- SrReO4 (space group #63), double counting: following, kelvin: 600, wavelength: 633: r2SCAN+DMFT at 600 K with no U on the anions, paramagnetic, from the conductivity under 0.5 eV plasma energy from the DMFT conductivity integrated up to 0.5 eV 2.81 eV